{"formula": "isolated neutral Zn–Ta atom pair", "case": "lowest-energy state found, classical scattering from the repulsive branch, as a function of c.m. collision energy", "xc": "scalar-relativistic Hartree-Fock", "remark": "not checked against measurements", "diffusion cross section at 100 eV [Å²]": 4.39, "diffusion cross section at 300 eV [Å²]": 2.78, "diffusion cross section at 1000 eV [Å²]": 1.60, "diffusion cross section at 3000 eV [Å²]": 0.903}
{"formula": "the fourth intermediate in the aqueous cleavage of the Si-O bond of Si(OH)3-OAl(OH)3⁻ (a cluster model of a silicate of Al) by HF with H3O⁺", "case": "3 further explicit waters, etchant at 1 mol/L, its parts already together, associative path; at this point: adduct", "xc": "ωB97M-V/SMD//B3LYP-D4", "Wiberg bond order between the central Si and the leaving O": 0.43, "IAO net charge q(Si) of the central atom [e]": 1.92, "net atomic charge of the leaving O from IAO population analysis [e]": -0.89, "Si-F WBO (newly formed bond)": 0.50}